Task: estimate the PBE+D3(BJ) result for a lead-on-gallium substitution (site 2 of 4) in ordered GaSe0.75S0.25 (P3m1) (1 out of 16).
Answer: a-axis length 3.774 Å, unit-cell parameter c 15.91 Å, mean dopant–neighbour distance over the 4 closest atoms 2.753 Å and lattice volume change on a per-atom basis 2.309 %

Q: What does DFT-PBE give for a lanthanum-on-barium substitution in cotunnite-type barium chloride (doped with 12.5% lanthanum)?
A: The calculated max. energy gap near EF is 4.329 eV and the calculated energy of the lowest unoccupied state relative to the highest occupied state is 0.268 eV.

Q: What does DFT-PBE give for a (0001)-oriented GaAlO3 surface (R-3) (thickness t = 4.4 Å)?
A: The E_vac − E_CBM is 2.99 eV.

Task: estimate the PBE+D3(BJ) result for an antimony-on-tellurium substitution in ordered MoSe1.5Te0.5 (P3m1) (1 out of 4).
Answer: a-axis length 3.321 Å, unit-cell parameter c 12.96 Å, mean dopant–neighbour distance over the 3 closest atoms 2.784 Å and lattice volume change on a per-atom basis -0.684 %

Task: estimate the DFT-PBE result for an aluminum-on-silicon substitution (site 2 of 2) in ordered MgSn0.25Si0.75N2 (C2) (1 out of 6).
Answer: a-axis length 6.646 Å, b 8.556 Å, unit-cell parameter c 6.635 Å, mean dopant–neighbour distance over the 4 closest atoms 1.919 Å and lattice volume change on a per-atom basis 1.518 %

Q: What does DFT-PBE give for an isolated sheet of HfTaPtSe6 (remark: doubtful)?
A: The work function Φ is 4.70 eV.

Task: estimate the DFT-PBEsol result for a (100)-oriented ordered PdGe0.5Si0.5 surface (Pmn21) (thickness t = 5.2 Å).
Answer: specific surface energy 1.38 J m-2

Task: estimate the DFT (LDA) result for Co3NiSi4 (R3).
Answer: near-Fermi-level density of states (DOS, window half-width ≈ 0.4 eV) 0.342 states/eV per atom

Task: estimate the DFT-PBE result for a (001)-oriented ordered Hf0.5Ti0.5N surface (Pmmn) (thickness t = 18.7 Å).
Answer: specific surface energy 2.67 J m-2

Task: estimate the PBE0@PBE result for an isolated sheet of ordered GaTe0.5Se0.5 (P3m1) (thickness of 2 layers) (remark: doubtful).
Answer: E_vac − E_CBM 3.95 eV

Task: estimate the PW91 result for a (100)-oriented Ga3NAs2 surface (Imm2) (thickness t = 3.7 Å).
Answer: E_vac − E_CBM 3.34 eV

Q: What does DFT-PBEsol give for a mercury-on-gallium substitution (site 2 of 2) in ordered Ga0.75Al0.25As (P-4m2) (+1% biaxial strain in the (001) plane, 1/12 doping)?
A: The a-axis length is 4.066 Å, the unit-cell parameter c is 11.28 Å, the mean dopant–neighbour distance over the 4 closest atoms is 2.591 Å and the lattice volume change on a per-atom basis is 1.163 %.

Q: What does PET-OMat-S (machine-learned potential) give for ordered NbMoSe2.5S0.5 (Pm)?
A: The transverse elastic wave velocity in the polycrystal is 2.301 km s⁻¹ and the Debye temperature (elastic) is 282.0 K.

Task: estimate the r2SCAN+rVV10 result for a (10-10)-oriented CoPd surface (R-3m) (thickness t = 5.4 Å).
Answer: net magnetization 1.16 μB/atom

Q: What does DFT-PBE give for Zr4WC5 (R-3m)?
A: The a-axis length is 3.274 Å and the unit-cell parameter c is 40.16 Å.

Task: estimate the r2SCAN+rVV10 result for the (010) surface of Ga3AlN3P (Cm) (5.0 Å film).
Answer: specific surface energy 1.35 J m-2